Simulation summary

HSE06 run on ordered Sn0.4Ge0.6 (Cm), substitutional bismuth impurity at the tin site (site 1 of 4), 1-in-12 replacement finished: substitution energy E_sub = 0.96 eV
PBEsol+D3 run on SiAs2, neutral As vacancy (site 3 of 4) in a sheet, 48-atom cell, As-rich (remark: doubtful: it includes the strain energy of another functional's geometry) finished: formation enthalpy = 1.82 eV